(331) Gd2Zr2O7 surface (Fd-3m, cubic) / r2SCAN meta-GGA / surface energy γ: 1.23 J m⁻²
PbMn2Cl6 (P-31m), (11-21) surface / r2SCAN+U+rVV10 / surface energy γ: 0.38 J m⁻²
(001) Li2ZrO3 surface (C2/m, monoclinic) / r2SCAN meta-GGA / surface energy γ: 0.67 J m⁻²
(011) BaY2ZnO5 surface (Pnma, orthorhombic) / r2SCAN meta-GGA / surface energy γ: 1.07 J m⁻²
(110) Mg3HgO4 surface (Pmn2_1, orthorhombic) / r2SCAN meta-GGA / surface energy γ: 1.18 J m⁻²
(011) SrLaZnRuO6 surface (P2_1, monoclinic) / r2SCAN meta-GGA / surface energy γ: 1.17 J m⁻²
La3AsO (Pm-3m), (310) surface / r2SCAN+rVV10 / surface energy γ: 0.78 J m⁻²
(100) CaSi7N10 surface (Pc, monoclinic) / r2SCAN+rVV10 (remark: may be polar) / surface energy γ: 2.32 J m⁻²
MgHg4Te5 (I-4), (210) surface / r2SCAN+rVV10 / surface energy γ: 0.30 J m⁻²
YRu2Al10 (Cmcm), (010) surface / r2SCAN meta-GGA / surface energy γ: 1.53 J m⁻²
(001) Sc5Se4S surface (I4/m, tetragonal) / r2SCAN meta-GGA / surface energy γ: 0.52 J m⁻²
(10-1) Hg2Ge2AsP3 surface (C2, monoclinic) / r2SCAN meta-GGA / surface energy γ: 0.59 J m⁻²
Ca2MnSnO6 (P21/c), (11-1) surface / r2SCAN+U / surface energy γ: 1.44 J m⁻²
(11-21) Na7Cd2 surface (P-3m1, trigonal) / r2SCAN+rVV10 / surface energy γ: 0.36 J m⁻²
(40-3) Ta6Nb5 surface (C2/m, monoclinic) / r2SCAN+rVV10 / surface energy γ: 2.70 J m⁻²
(110) SrCaFeTaO6 surface (P2_1, monoclinic) / r2SCAN meta-GGA / surface energy γ: 1.29 J m⁻²
Ca5Ir6O18 (Im-3), (111) surface / r2SCAN meta-GGA (remark: perhaps lowered by a distortion) / surface energy γ: 0.86 J m⁻²
(10-1) Sr3Ge2O7 surface (P2_1/c, monoclinic) / r2SCAN+rVV10 / surface energy γ: 0.96 J m⁻²
(100) OsSbTe surface (P2_1/c, monoclinic) / r2SCAN+rVV10 / surface energy γ: 1.12 J m⁻²
(201) Ba3SrMg4F16 surface (Cm, monoclinic) / r2SCAN meta-GGA / surface energy γ: 0.67 J m⁻²
CuPS (Pnma), (011) surface / r2SCAN+rVV10 / surface energy γ: 0.63 J m⁻²
(211) ScIn surface (P4/mmm, tetragonal) / r2SCAN meta-GGA / surface energy γ: 1.19 J m⁻²
Cs2NaSbCl6 double perovskite (Fm-3m), (210) surface / r2SCAN+rVV10 / surface energy γ: 0.28 J m⁻²
Pu3Al (Pm-3m), (211) surface / r2SCAN meta-GGA / surface energy γ: 1.29 J m⁻²